Simulation summary

ordered Sn0.25Si0.25Ge0.5 in Pmm2 (-2% biaxial strain parallel to (010)) was studied in r²SCAN, where its energy difference ΔE with respect to the unstrained lattice equals 9.951 meV atom⁻¹ and its mean in-plane normal stress in the tension-positive convention equals -3.132 GPa.
Within non-SCC DFTB (tight binding), SiO2 in C2221 (-2% biaxial strain in the (001) plane) is found to have an energy difference ΔE with respect to the unstrained lattice of 2.479 meV atom⁻¹ and a mean in-plane normal stress in the tension-positive convention of -1.434 GPa.